Computed values

reaction Co(tmeda)* → Co(CH3N(CH3)CH2CHN(CH3)CH3)* + H* on Co(0001), tmeda: tetramethylethylenediamine
functional: rev-vdW-DF2
remark: the barrier may be too low, as DFT didn't follow the whole path
stretched C-H bond length in the TS geometry (bond breaking): 1.64 Å
ν‡ (magnitude of the imaginary frequency, fixed slab): 948 1/cm
transition-state net Bader charge of the adsorbate: 0.29 e
zero-point energy correction to the forward activation energy: -0.19 eV

zincite (zinc oxide), N_O-F_O complex, charge 0, Cs symmetry, local vibrational mode: the 2nd highest of 4
functional: PBEsol at r²SCAN's lattice
remark: its lab check passed, but had no case like this
ω_harm (72-site cell, 1 k-point): 637 1/cm

dissociation of Mo(HI)(NH)I₂* into Mo(NH)I₂* and HI* on Mo/N-terminated β-Mo₂N(001)
functional: harmonic transition-state theory on rev-vdW-DF2
remark: this method missed its lab check on barriers; a bond is so stretched that an adsorbate may be little more than its pieces; the program warned about an electronic state; the path may not begin at the reactant's pose; only an estimate, as no saddle converged
lg(k_fwd/s⁻¹) at 200 °C: 11.0
lg(k_fwd/s⁻¹) at 300 °C: 11.3
lg(k_fwd/s⁻¹) at 400 °C: 11.5

a-TiO₂ (4.1 OH/nm²), reaction C5H13O2Si* + H2 → C5H14O2Si + H* at a full inhibitor layer of trimethoxy(propyl)silane (bound by Si(nPr)(OMe)3 + H* → SiC5H13O2* + CH4O; 2.0 per nm²), 1.46 nm² slab cell, gas phase at 10 Pa
functional: transition-state theory on HSE06-D3(BJ)//r²SCAN+rVV10
remark: r2SCAN+rVV10 missed its lab check on layers' densities and losses; one patch of a glass that a learned potential made; the loss may only thin the layer
log10 of the net rate per site in s⁻¹ at 150 °C, ignoring competing reactions: -23.4
log10 of the net rate per site in s⁻¹ at 250 °C, ignoring competing reactions: -18.4
log10 of the net rate per site in s⁻¹ at 350 °C, ignoring competing reactions: -15.0
log10 of the net rate per site in s⁻¹ at 450 °C, ignoring competing reactions: -12.6

amorphous Si₃N₄ film surface with NH₂ and NH site densities of 4.3 and 4.3 nm⁻², respectively, reaction Ru(dmbd)(CO)3 → Ru(dmbd)(CO)2* + CO (Ru(dmbd)(CO)3 = tricarbonyl(2,3-dimethylbutadiene)ruthenium) at a full inhibitor layer of butanal (bound by butanal → C4H8O*; 0.9 per nm²), surface cell area 1.16 nm²
functional: HSE06-D3(BJ)//r²SCAN+rVV10
remark: not checked against measurements; from a constrained structure, not a true saddle; its edge-sharing tetrahedra may be unusually reactive; one patch of a glass that a learned potential made; the constraint may raise the top; the slab has a lower form; the true top may be higher
ETS relative to the separated reactants: 1.00 eV
activation energy from the adsorbed state: 1.87 eV
change in transition-state energy on inhibition, inhibited minus uninhibited, most favourable site on each surface: -0.04 eV

silicon (Si) (Fd-3m), ordered alloy with O substituting for 1 of 16 Si atoms, Si₁₅O, Imm2, net charge 0, tensile axis [111], other σij = 0
functional: RPBE
remark: the cell distorts with no load, and only one orientation of that was followed
true tensile stress σ at ε = 15%: 14.4 GPa
true tensile stress σ at ε = 17.5%: 14.7 GPa
true tensile stress σ at ε = 18.8%: 14.5 GPa
true tensile stress σ at ε = 20%: 14.2 GPa

(Zn, Si)-codoped GaN in the rocksalt structure (25% and 25% of cation sites, respectively), fully relaxed Ga₂₄Zn₁₂Si₁₂N₄₈ supercell, one special quasi-random structure
functional: HSE06 on r²SCAN+rVV10 geometries
remark: this method missed its lab check
calculated E_gap (counting any defect levels): 2.35 eV

H₃PO₄-promoted Si–N bond cleavage by H2O in aqueous solution at a Si(OH)-NH corner of the silicon nitride model cage Si₄(NH)₆ (H on the other corners), microsolvated by 3 extra waters, 1 mol/L etchant, associative route, not the most favorable path found
functional: ωB97M-V/SMD//B3LYP-D4
remark: this method missed its lab check; ωB97M-V's Si-N barriers are far below those from measured etch rates
Gibbs free energy of activation ΔG‡ at 25 °C for the greatest climb from the reactants or any previously reached minimum: 29.5 kJ/mol